Mn2B2C10O11Br2 [C2/c]
functional: r2SCAN+rVV10
net magnetic moment: 0.00 μB per atom

cubic ScMgRhAu [F-43m]
functional: DFT-r2SCAN
theoretical band gap with spin-orbit coupling: 0.00 eV

tetragonal Ag<sub>2</sub>HgSiSe<sub>4</sub> [I-42m]
functional: r2SCAN+rVV10
hole mass (in the ab plane): 0.60 m_e
hole mass (along c): 25 m_e

hexagonal BaRh<sub>3</sub>Ga<sub>2</sub> [P6/mmm]
functional: DFT-r2SCAN
mean Bader charge (Ba): 1.24 e
mean Bader charge (Rh): -0.66 e
mean Bader charge (Ga): 0.37 e

monoclinic La<sub>4</sub>AgC [C2/c]
functional: DFT-r2SCAN
nearest neighbours (La–C): 2.51 Å
nearest neighbours (La–Ag): 3.12 Å

orthorhombic Ho<sub>2</sub>Pt [Pnma]
functional: DFT-r2SCAN
nearest neighbours (Ho–Pt): 2.79 Å

Ca6Sn2O [P-3m1], 119Sn Mössbauer spectrum
functional: DFT-r2SCAN
isomer shift against CaSnO3 or SnO2 (Sn): 1.71 mm/s
quadrupole splitting (Sn): -0.31 mm/s
field gradient Vzz (Sn): 3.80 ×10²¹ V/m²
field gradient's asymmetry (Sn): 0.00

tetragonal Zr<sub>4</sub>FePt [P4/mcc]
functional: DFT-r2SCAN
states at the Fermi level per eV per atom of its element (Zr 4d): 1.30
states at the Fermi level per eV per atom of its element (Fe 3d): 0.91
states at the Fermi level per eV per atom of its element (Pt 5d): 0.25

monoclinic TaFe<sub>2</sub>Pd<sub>8</sub> [C2/m]
functional: DFT-r2SCAN
mean Bader charge (Ta): 1.65 e
mean Bader charge (Fe): 0.77 e
mean Bader charge (Pd): -0.40 e

rhombohedral CePaN<sub>2</sub> [R-3m]
functional: DFT-r2SCAN
states at the Fermi level per eV per atom of its element (Ce 5d): 0.34
states at the Fermi level per eV per atom of its element (Ce 4f): 0.92
states at the Fermi level per eV per atom of its element (Pa 6d): 0.27
states at the Fermi level per eV per atom of its element (Pa 5f): 0.66
states at the Fermi level per eV per atom of its element (N 2p): 0.029

ZrV2Fe9 [R-3m]
functional: DFT-r2SCAN
electrons per atom (filled shells, Zr 4d): 3.1
band centre from the Fermi level (filled shells, Zr 4d): -2.62 eV
electrons per atom (filled shells, V 3d): 3.8
band centre from the Fermi level (filled shells, V 3d): -2.03 eV
electrons per atom (filled shells, Fe 3d): 6.8
band centre from the Fermi level (filled shells, Fe 3d): -2.72 eV

Cr2NiRu [I4/mmm]
functional: DFT-r2SCAN
reflectance (450 nm): 59 %
reflectance (550 nm): 63 %
reflectance (633 nm): 60 %
reflectance (650 nm): 59 %